Calculated properties

r²SCAN run on orthorhombic SnGe2SiO8 (No. 65) (remark: without LO-TO splitting) finished: highest zone-center phonon = 867 cm-1